DFT results

Q: What does rev-vdW-DF2 give for the reaction CH3CHNC(CH3)NC(CH2)CH3* → CH3C(CH2)NC(CH3)NCCH3* + H* on Ni-terminated δ-Ni2Si(100) (axes b < a < c)?
A: The C-H distance in the transition state (breaking bond) is 1.75 Å, the magnitude of the transition state's imaginary frequency (rigid slab) is 630 cm-1, the net Bader charge on the adsorbate in the transition state is -0.81 e and the zero-point correction to the forward barrier is -0.18 eV.

Task: estimate the rev-vdW-DF2 result for adsorbed Al(C₂H₅)₃ on Al/Rh-terminated RhAl(110).
Answer: shortest bond from adsorbate Al to surface Rh 2.57 Å, shortest bond from adsorbate Al to surface Al 2.82 Å, shortest bond from adsorbate C to surface Rh 2.25 Å, longest Al-C bond length within the adsorbate 2.44 Å and longest C-C bond length within the adsorbate 1.54 Å

Task: estimate the RPBE//rev-vdW-DF2 result for the reaction CpH* → (Cp)* + H* on Ni/Si-terminated NiSi(010) (axes b < a < c).
Answer: activation barrier from the adsorbed reactant 0.93 eV and energy of the transition state relative to the gas-phase reactant -0.12 eV

Task: estimate the optB88-vdW//rev-vdW-DF2 result for the reaction Ru(acac)2(CO)2* → Ru(acac)(CO)2* + acac* on Ru(10-15) (acac: acetylacetonate) (remark: this method puts whole depositions too far uphill).
Answer: reaction energy (each species adsorbed separately) -2.71 eV